We ran AM05 on monoclinic ZrTiPt₁₀ (space group C2/m) and found that its near-Fermi-level density of states (DOS, window half-width ≈ 0.4 eV) is 0.793 states/eV per atom. We ran PBEsol on tetragonal MgFe₂Pd₉ (space group P4/mmm) and found that its near-Fermi-level density of states (DOS, window half-width ≈ 0.4 eV) is 0.872 states/eV per atom, its DOS spin polarization near EF is -23.06 % and its max. atomic spin moment ms is 3.267 μ_B. We ran r2SCAN on rhombohedral InCuSe (space group R3̄m) (remark: doubtful: the k-mesh, or the interpolation on it, may be too coarse) and found that its near-Fermi-level density of states (DOS, window half-width ≈ 0.4 eV) is 0.372 states/eV per atom. We ran LDA on InSbSe4 (space group P2/m) and found that its near-Fermi-level density of states (DOS, window half-width ≈ 0.4 eV) is 0.572 states/eV per atom. We ran HISS on orthorhombic TiNbCo₂Cu (space group Ama2) and found that its near-Fermi-level density of states (DOS, window half-width ≈ 0.4 eV) is 0.431 states/eV per atom. We ran TM on monoclinic NbW₂Mo₈ (space group C2/m) ((010) biaxial strain, ε∥ = -2.4%, ε⊥ = 0) and found that its near-Fermi-level density of states (DOS, window half-width ≈ 0.4 eV) is 0.526 states/eV per atom. We ran LDA on monoclinic HfMoSn₂S₈ (space group C2/m) (biaxially strained by +1.6% in the (001) plane) and found that its near-Fermi-level density of states (DOS, window half-width ≈ 0.4 eV) is 0.472 states/eV per atom. When tetragonal TaNbAu₈Ag₂ (space group P4/mmm) (uniaxial strain ∥ [001]: +0.75%) is calculated with PBEsol, the near-Fermi-level density of states (DOS, window half-width ≈ 0.4 eV) is 0.461 states/eV per atom and the σ (uniaxial, tension positive) is 0.374 GPa.